Computed values

Fe2Si3 in P-4c2 was studied in r2SCAN, where its total magnetic moment per atom equals 0.00 μ_B/atom. Within r2SCAN, BaMn3O4 in I-42m is found to have a total magnetic moment per atom of 0.00 μ_B/atom. LiTlSe2 in P-3m1 was studied in r2SCAN+rVV10, where its enthalpy of formation equals -0.63 eV atom⁻¹. HfOsP in Pnma was studied in PBEsol, harmonic, where its minimum PBEsol ω_opt at Γ (< 0 if imaginary) equals 101 cm⁻¹, its highest Γ-point phonon frequency without LO-TO splitting (PBEsol) equals 402 cm⁻¹, its lowest cell-doubling zone-boundary phonon frequency from PBEsol (imaginary frequencies given as negative) equals 66 cm⁻¹, its most negative imaginary-mode wavenumber calculated with the PBEsol functional (0 if none) equals 0 cm⁻¹, its upper edge of the PBEsol phonon spectrum equals 402 cm⁻¹ and its average phonon frequency (PBEsol) equals 198 cm⁻¹.